Calculated properties

Crystal & Symmetry & Case & Theory & Remark & Result \\
\hline
BaZrAg & P4/nmm & - & HSE & - & density of states within about 0.2 eV of the Fermi energy 1.136 states/eV per atom \\
epsilon-FeSi-type nickel monosilicide & - & -3% biaxial strain in the (001) plane & AM05 & - & density of states within about 0.2 eV of the Fermi energy 0.271 states/eV per atom; elastic strain energy 9.930 meV/atom; half-trace of the in-plane stress tensor (compression negative) -4.406 GPa \\
orthorhombic Ga$_2$NSb & Pmc2$_1$ & at 8 GPa & SOGGA & - & density of states within about 0.2 eV of the Fermi energy 0.234 states/eV per atom \\
rhombohedral MgCrF$_6$ & R-3 & - & MS-PBEl & - & density of states within about 0.2 eV of the Fermi energy 0.837 states/eV per atom; spin polarization around the Fermi energy 100 %; highest spin magnetic moment among all atomic sites 1.990 μB \\
tetragonal BaLa$_3$Zn$_2$ & P4mm & - & r²SCAN & doubtful & density of states within about 0.2 eV of the Fermi energy 0.883 states/eV per atom \\
rhombohedral digallium trisulfide (Ga$_2$S$_3$) & R-3c & on the lattice of In2S3 & r²SCAN & - & density of states within about 0.2 eV of the Fermi energy 0.158 states/eV per atom \\
rhombohedral VW$_2$N$_3$ & R32 & - & HSE & - & density of states within about 0.2 eV of the Fermi energy 0.413 states/eV per atom; G$_H$ 234.8 GPa; Young's modulus (Voigt–Reuss–Hill average) 591.9 GPa; C$_{11}$ 720.5 GPa; C$_{12}$ 203.5 GPa; C$_{13}$ 254.2 GPa \\
tetragonal ordered Mg$_{0.5}$Zn$_{0.5}$Hf & P4mm & - & r²SCAN+SOC & - & density of states within about 0.2 eV of the Fermi energy 0.611 states/eV per atom; mean Fermi speed 4.146 10⁵ m/s \\
orthorhombic NiRu$_3$Co$_4$ & C222 & - & DFT-LDA & - & density of states within about 0.2 eV of the Fermi energy 1.521 states/eV per atom; spin polarization around the Fermi energy -8.32 %; highest spin magnetic moment among all atomic sites 1.072 μB \\
trigonal SnGeSi & P-3m1 & - & HLE17 & - & density of states within about 0.2 eV of the Fermi energy 0.022 states/eV per atom \\
SrAu2As2 & I4/mmm & on the lattice of SrPd2As2 & HSE12s & - & density of states within about 0.2 eV of the Fermi energy 0.285 states/eV per atom \\
tetragonal Fe$_2$Co & I4/mmm & at 16 GPa & OFR2 & - & density of states within about 0.2 eV of the Fermi energy 0.472 states/eV per atom; mean Fermi speed 4.794 10⁵ m/s; spin polarization around the Fermi energy -44.71 %; highest spin magnetic moment among all atomic sites 2.609 μB \\
tetragonal CdGaSn$_2$ & P4/mmm & on the lattice of InGaSn2 & HSE & doubtful & density of states within about 0.2 eV of the Fermi energy 0.427 states/eV per atom; mean Fermi speed 10.66 10⁵ m/s \\
ZnLi3 & Pm-3m & - & GGA-PBEsol & - & density of states within about 0.2 eV of the Fermi energy 0.402 states/eV per atom; mean Fermi speed 7.717 10⁵ m/s \\
TiPdNiSn & F-43m & - & M06-SX & - & density of states within about 0.2 eV of the Fermi energy 0.304 states/eV per atom; mean Fermi speed 6.619 10⁵ m/s \\
CoInSn4 & P4/mmm & on the lattice of CoAuSn4 & GGA-PBEsol & doubtful & density of states within about 0.2 eV of the Fermi energy 0.517 states/eV per atom \\
cubic Y$_3$AlN & Pm-3m & - & OFR2 & - & density of states within about 0.2 eV of the Fermi energy 0.399 states/eV per atom \\
orthorhombic WIr & Cmmm & on the lattice of VIr & r²SCAN+SOC & - & density of states within about 0.2 eV of the Fermi energy 0.704 states/eV per atom; mean Fermi speed 3.871 10⁵ m/s \\
MgAu2Sn & P4/mmm & - & GGA-PBEsol & - & density of states within about 0.2 eV of the Fermi energy 0.318 states/eV per atom; C$_{11}$ 126.3 GPa; C$_{12}$ 61.03 GPa; C$_{13}$ 91.51 GPa; C$_{33}$ 129.1 GPa; C$_{44}$ 18.78 GPa \\
rhombohedral LaCu$_2$Al & R-3m & - & LAK & - & density of states within about 0.2 eV of the Fermi energy 0.633 states/eV per atom; mean Fermi speed 4.294 10⁵ m/s \\
tetragonal Pt$_5$SnSb & P4/mmm & - & vdW-DF3-opt1 & - & density of states within about 0.2 eV of the Fermi energy 0.444 states/eV per atom \\
hexagonal Sc$_2$PBi & P6$_3$/mmc & at 1 GPa & WC & - & density of states within about 0.2 eV of the Fermi energy 0.525 states/eV per atom \\
orthorhombic SrYGa$_2$ & Amm2 & on the lattice of SrCaGa2 & MS2 & - & density of states within about 0.2 eV of the Fermi energy 0.721 states/eV per atom; mean Fermi speed 3.456 10⁵ m/s \\
tetragonal CuAuAgIn & I-4m2 & - & r²SCAN+rVV10 & - & density of states within about 0.2 eV of the Fermi energy 0.292 states/eV per atom; mean Fermi speed 11.90 10⁵ m/s \\
monoclinic In$_4$BAs$_3$Sb$_2$ & Cm & - & HSE & - & density of states within about 0.2 eV of the Fermi energy 0.036 states/eV per atom \\
rhombohedral ordered Ge$_{0.25}$Si$_{0.75}$ & R-3 & +1% biaxial strain in the (0001) plane, other dimensions held & GGA-PBEsol & - & density of states within about 0.2 eV of the Fermi energy 0.142 states/eV per atom; elastic strain energy 2.303 meV/atom; half-trace of the in-plane stress tensor (compression negative) 1.943 GPa \\
hexagonal CaPt$_6$B$_2$ & P6/mmm & - & MS2 & - & density of states within about 0.2 eV of the Fermi energy 0.292 states/eV per atom \\
CoPd7 & Fm-3m & - & BLYP & doubtful & density of states within about 0.2 eV of the Fermi energy 1.679 states/eV per atom \\
tetragonal LaPt$_2$In$_2$B & P4/mmm & - & SOGGA & - & density of states within about 0.2 eV of the Fermi energy 0.597 states/eV per atom \\
monoclinic Cu$_2$VTeS$_3$ & Cm & +0.75% biaxial strain in the (001) plane & DFT-LDA & - & density of states within about 0.2 eV of the Fermi energy 0.545 states/eV per atom \\
SrPtP2 & P2/m & on the lattice of SrPtAs2 & r²SCAN & - & density of states within about 0.2 eV of the Fermi energy 0.114 states/eV per atom \\
tetragonal MgCdPt$_2$In$_2$ & P-4m2 & +1% biaxial strain in the (001) plane & r²SCAN+SOC & - & density of states within about 0.2 eV of the Fermi energy 0.411 states/eV per atom \\